When ordered In₀.₆Ga₀.₄P (R-3m, No. 166) (same cell size and shape as In₃Al₂P₅) is calculated with r2SCAN meta-GGA, the DOS near E_F (about ±0.2 eV) is 0.448 states/eV per atom. We ran AM05 on Ta₂MnIn (P4/mmm, No. 123) and found that its DOS near E_F (about ±0.2 eV) is 0.694 states/eV per atom, its elastic tensor component C11 is 371.3 GPa, its elastic tensor component C12 is 87.58 GPa, its elastic tensor component C13 is 103.3 GPa, its elastic tensor component C33 is 260.8 GPa and its ν (Hill average) is 0.316. We ran HSE06 hybrid DFT on SrMg₂Au₂Si₂ (R-3m, No. 166) and found that its DOS near E_F (about ±0.2 eV) is 0.174 states/eV per atom. We ran HSE06 hybrid DFT on NiAgSn₆ (R-3, No. 148) and found that its DOS near E_F (about ±0.2 eV) is 0.323 states/eV per atom. We ran AM05 on Ru₂NiAl₃ (P4/mmm, No. 123) (uniaxial strain ε = +1.6% along [001]) and found that its DOS near E_F (about ±0.2 eV) is 0.558 states/eV per atom, its E(ε) − E(0) is 2.290 meV per atom and its uniaxial stress (tension positive) is 3.903 GPa. When Sb₂AgTe₄ (P3m1, No. 156) is calculated with DFT-LDA, the DOS near E_F (about ±0.2 eV) is 0.473 states/eV per atom. We ran HSEsol on CoSi₂ (Pnnm, No. 58) and found that its DOS near E_F (about ±0.2 eV) is 0.211 states/eV per atom. We ran DFT (PBEsol) on TaCuAl (Imma, No. 74) (remark: doubtful: two programs disagree under PBEsol) and found that its DOS near E_F (about ±0.2 eV) is 0.522 states/eV per atom. When MoRh (P4/mmm, No. 123) (biaxial ε_∥ = -1.6%, (001) plane) is calculated with DFT (PBEsol), the DOS near E_F (about ±0.2 eV) is 0.536 states/eV per atom, the avg. Fermi velocity v_F is 7.273 10⁵ m/s, the E(ε) − E(0) is 11.71 meV per atom and the average in-plane normal stress (+ tensile, − compressive) is -8.488 GPa. We ran r2SCAN meta-GGA on RuRh₂Al₃ (P4/mmm, No. 123) (same cell size and shape as RuRh₂Ga₃) and found that its DOS near E_F (about ±0.2 eV) is 0.271 states/eV per atom. We ran vdW-DF on Ba₂Cu₃ (R-3m, No. 166) and found that its DOS near E_F (about ±0.2 eV) is 0.511 states/eV per atom. When TiSe₂ (P6₃mc, No. 186) (at a pressure of 3 GPa) is calculated with r2SCAN+rVV10 (remark: doubtful: the average over energy may be far from the value at the Fermi level itself, and can even change the other way), the DOS near E_F (about ±0.2 eV) is 0.285 states/eV per atom. We ran SCAN+rVV10 on Hf2OCl5 (I4/mmm) and found that its DOS near E_F (about ±0.2 eV) is 0.321 states/eV per atom. When FeRh₄CuGa₂ (P4/mmm, No. 123) is calculated with PBEsol+SOC, the DOS near E_F (about ±0.2 eV) is 0.493 states/eV per atom, the maximum spin magnetic moment on a single atom is 3.168 μB and the highest atom-resolved orbital moment m_L in absolute value is 0.068 μB. When CdSnBi₂ (Fm-3m, No. 225) is calculated with DFT-LDA, the DOS near E_F (about ±0.2 eV) is 0.572 states/eV per atom and the avg. Fermi velocity v_F is 8.726 10⁵ m/s. When MnO (Fm-3m) is measured, the ordered moment is 5 μB (for Mn, neutron diffraction). We ran DFT (PBEsol) on MnO (P6₃mc, No. 186) and found that its DOS near E_F (about ±0.2 eV) is 0.262 states/eV per atom, its spin polarization near E_F is -24.11 % and its maximum spin magnetic moment on a single atom is 4.406 μB. We ran WC on Mg₅Zr₄ (I4/mmm, No. 139) (biaxial ε_∥ = +2%, (110) plane) and found that its DOS near E_F (about ±0.2 eV) is 0.731 states/eV per atom. When Ti₄ZnSiC₂ (P-6m2, No. 187) is calculated with r2SCAN+SOC, the DOS near E_F (about ±0.2 eV) is 0.433 states/eV per atom. We ran DFT (PBEsol) on Ir3Sn4 (C2/m) (-3.6% uniaxial strain along [100]) and found that its DOS near E_F (about ±0.2 eV) is 0.540 states/eV per atom, its E(ε) − E(0) is 11.43 meV per atom and its uniaxial stress (tension positive) is -5.139 GPa. When Pt2In (P63/mmc) (+2% biaxial strain in the (0001) plane, other dimensions held) is calculated with DFT-LDA, the DOS near E_F (about ±0.2 eV) is 0.369 states/eV per atom. We ran vdW-DF3-opt1 on Sc₂Pd₃ZnSi₄ (P-4m2, No. 115) and found that its DOS near E_F (about ±0.2 eV) is 0.313 states/eV per atom. When ZnBi₂O₆ (C2, No. 5) is calculated with DFT-LDA (remark: doubtful: the average over energy may be far from the value at the Fermi level itself, and can even change the other way), the DOS near E_F (about ±0.2 eV) is 0.178 states/eV per atom. When V₂MoTiN₄ (P-6m2, No. 187) is calculated with r2SCAN+rVV10, the DOS near E_F (about ±0.2 eV) is 0.556 states/eV per atom. We ran r2SCAN meta-GGA on NbPdAg (I4mm, No. 107) (same cell size and shape as ZrPdAg) (remark: doubtful: the average over energy may be far from the value at the Fermi level itself, and can even change the other way) and found that its DOS near E_F (about ±0.2 eV) is 0.629 states/eV per atom.